* hexagonal WMoS4 (P-6m2): PBE+D3(BJ) total (electronic + ionic) dielectric constant 12.3
* rhombohedral CaCN2 (R-3m), uniaxial [11-20] strain of +2.4%: PBE total (electronic + ionic) dielectric constant 8.5